DFT results

AuGeTe [P21/c, No. 14]
functional: r2SCAN+rVV10
5d-projected local density of states at the Fermi level per eV per gold atom: 0.14
4s-projected local density of states at the Fermi level per eV per germanium atom: 0.13
4p-projected local density of states at the Fermi level per eV per germanium atom: 0.24
5s-projected local density of states at the Fermi level per eV per tellurium atom: 0.023
5p-projected local density of states at the Fermi level per eV per tellurium atom: 0.34

SrMgZnIn2 [I4mm]
functional: r2SCAN meta-GGA
absorptive part of the interband relative permittivity at 0.5 eV: 37
absorptive part of the interband relative permittivity at 0.75 eV: 25
absorptive part of the interband relative permittivity at 1 eV: 22
absorptive part of the interband relative permittivity at 1.25 eV: 22
absorptive part of the interband relative permittivity at 1.5 eV: 24
absorptive part of the interband relative permittivity at 2 eV: 16

Mg6Bi2N [Fm-3m]
functional: r2SCAN meta-GGA
V/N: 20 Å^3/atom

Ti4VIr3 [Pmmm], 193Ir Mössbauer spectrum
functional: r2SCAN meta-GGA
average isomer shift relative to Ir metal: 1.47 mm/s

SmPtF7 [P21/c]
functional: r2SCAN meta-GGA
elastic constant C44: 53.9 GPa
elastic constant C55: 46.9 GPa
elastic constant C66: 36.4 GPa
elastic constant C15: 23.8 GPa
elastic constant C25: -15.9 GPa
elastic constant C35: 0.9 GPa

TiVSb [Pmmn, No. 59]
functional: r2SCAN meta-GGA
⟨ε2^inter⟩ (800–2500 nm): 33

La6Al3S14 [P3]
functional: r2SCAN meta-GGA
number of 5d electrons per lanthanum atom in filled states: 1.7
number of 4f electrons per lanthanum atom in filled states: 0.2
occupied La 4f band center relative to the Fermi level: -1.22 eV
number of 3p electrons per aluminum atom in filled states: 1.7
number of 3p electrons per sulfur atom in filled states: 4.7
occupied S 3p band center relative to the Fermi level: -1.71 eV

DyTm2N3 [P-3m1]
functional: r2SCAN meta-GGA
minimum Tm–N interatomic distance: 2.40 angstrom
minimum Dy–N interatomic distance: 2.43 angstrom

Y2PdZn3Al4 [P-4m2, No. 115]
functional: r2SCAN meta-GGA
⟨ε2^inter⟩ (800–2500 nm): 28

Sc2CoZn16 [R3m, No. 160]
functional: r2SCAN meta-GGA
heat of formation: -0.2 eV/atom

OsCl4 [Cmmm]
functional: r2SCAN+rVV10
minimum Os–Cl interatomic distance: 2.26 angstrom

Ca2Zn4InGe3 [P-4m2]
functional: r2SCAN meta-GGA
reflectivity at 450 nm: 57 %
reflectivity at 550 nm: 49 %
reflectivity at 633 nm: 50 %
reflectivity at 650 nm: 50 %